Calculated properties

Q: What does HISS give for the (010) surface of TaNi4Ga (space group C2/m) (film 11.7 angstroms in thickness) (remark: doubtful: it includes the strain energy of another functional's geometry)?
A: The surface energy per unit area is 2.4 J/m2.

Task: estimate the HISS result for In4Al3P3As4 (space group Cm).
Answer: computed largest gap near EF 1.727 eV and computed energy of the lowest unoccupied state relative to the highest occupied state 1.727 eV

Q: What does AM05 give for phosphorus at the nitrogen position (P_N) (next to 6 Hf) in Hf2Ti2VN5 (space group R-3m) (20% P substitution)?
A: The DOS within ~0.4 eV of EF is 0.558 states/eV per atom.

Q: What does DFT-PBEsol give for Al substituting for Rh in NbRh3 (space group Pm-3m) (8.33% Al)?
A: The DOS within ~0.4 eV of EF is 0.528 states/eV per atom.

Q: What does DFT-r2SCAN give for Pd3S (space group Cmcm)?
A: The computed E_gap is 0.0 eV.

Task: estimate the DFT-r2SCAN result for the (010) surface of ZrNbNiP (space group P2_1/m) (film 5.3 angstroms in thickness).
Answer: computed E_gap 0.0 eV

Q: What does HISS give for a neutral zinc interstitial (Zn_i) in Cd5ZnS2Te4 (space group Pm) (24 atoms/cell) (remark: doubtful: the k-points may have missed a band edge, or a crossing of bands)?
A: The computed energy of the lowest unoccupied state relative to the highest occupied state is 0.640 eV.

Q: What does DFT-r2SCAN give for Ca2CdAsSb (space group Cmc21)?
A: The formation energy per atom is -1.0 eV/atom.

Task: estimate the SevenNet-0 (machine-learned potential) result for Ag2In2GeO6 (space group C2/m).
Answer: V/N 15 Å³ per atom

Q: What does DFT-HSE06 give for Sc substituting for Ta in Ti2TaRu4Al (space group R3m) (1 in 4)?
A: The DOS within ~0.4 eV of EF is 0.270 states/eV per atom.

Task: estimate the DFT-r2SCAN result for a neutral silver monovacancy (V_Ag) in AgAl (space group Pmmn) (32 atoms/cell).
Answer: mean radial shift ⟨Δr⟩ of the defect's first neighbours (negative if inward) -0.048 angstrom and greatest distance moved by any host atom 0.098 angstrom

Q: What does DFT-HSE06 give for a neutral gadolinium monovacancy (V_Gd) in BaGdO3 (space group R-3c) (30 atoms/cell) (remark: doubtful: the cells may be in different spin or electronic states, so their differences needn't come from the stated change)?
A: The DOS within ~0.4 eV of EF is 0.066 states/eV per atom.

Q: What does DFT-r2SCAN give for SrMg5Sn2O (space group Cm)?
A: The formation energy per atom is -0.7 eV/atom.

Task: estimate the DFT-PBEsol result for sulfur at the arsenic position (S_As) (site 2 of 2) in Ga5N2PAs2 (space group R3m) (1 out of 8) (remark: doubtful).
Answer: energy of substitution -0.8 eV

Task: estimate the DFT-r2SCAN result for ScAsO3 (space group R3m).
Answer: direction-averaged hole mass mh (harmonic mean) 1.858 mₑ

Q: What does DFT-r2SCAN give for the (10-10) surface of Zr3RhGa5 (space group P-62m) (17.2 Å film)?
A: The surface energy per unit area is 1.5 J/m2.